Computed values

[HSE06 + spin-orbit coupling] In0.25Ga0.75Sb/In0.25Al0.4375Ga0.3125Sb on GaSb(001): conduction band offset (second layer relative to the first layer) = 0.461 eV, valence band offset (first layer relative to the second layer) = 0.185 eV, calculated band gap E_g of the first layer = 0.400 eV, calculated band gap E_g of the second layer = 1.05 eV
[HSE06 + spin-orbit coupling] Al0.4375Ga0.5625As/In0.0625Al0.3125Ga0.625As heterojunction on GaAs(001): conduction band offset (second layer relative to the first layer) = -0.171 eV, valence band offset (first layer relative to the second layer) = -0.0988 eV, calculated band gap E_g of the first layer = 1.92 eV, calculated band gap E_g of the second layer = 1.65 eV
[HSE06 + spin-orbit coupling] In0.375Al0.0625Ga0.5625As0.3125P0.6875/AlAs0.4375P0.5625 on AlAs0.3125P0.6875(110): conduction band offset (second layer relative to the first layer) = -0.215 eV, valence band offset (first layer relative to the second layer) = 0.644 eV, calculated band gap E_g of the first layer = 1.59 eV, calculated band gap E_g of the second layer = 2.02 eV
[a dielectric-dependent hybrid + spin-orbit coupling] PbTiO3/KNbO3 heterojunction on K0.5Na0.5TaO3(001) (remark: this method failed a lab check: barrier for electrons): conduction band offset (second layer relative to the first layer) = -0.531 eV
[a dielectric-dependent hybrid + spin-orbit coupling] SrZrO3/SrHf0.75Sn0.25O3 on KTaO3(001) (remark: this method failed a lab check: barrier for electrons): conduction band offset (second layer relative to the first layer) = 0.923 eV
[HSE06 + spin-orbit coupling] In0.625Ga0.375As/In0.75Ga0.25As0.625P0.375 heterojunction on InP(110): conduction band offset (second layer relative to the first layer) = 0.109 eV, valence band offset (first layer relative to the second layer) = 0.162 eV, calculated band gap E_g of the first layer = 0.553 eV, calculated band gap E_g of the second layer = 0.824 eV
[HSE06 + spin-orbit coupling] Zn0.6875Cd0.3125Se/Zn0.5625Mg0.4375S0.125Se0.6875Te0.1875 heterojunction on Zn0.875Cd0.125Se(001): conduction band offset (second layer relative to the first layer) = 0.445 eV, valence band offset (first layer relative to the second layer) = 0.0283 eV, calculated band gap E_g of the first layer = 1.90 eV, calculated band gap E_g of the second layer = 2.37 eV
[HSE06 + spin-orbit coupling] Al0.6875Ga0.3125N/GaN heterojunction on GaN(10−10): conduction band offset (second layer relative to the first layer) = -0.695 eV, calculated band gap E_g of the first layer = 4.28 eV, calculated band gap E_g of the second layer = 3.22 eV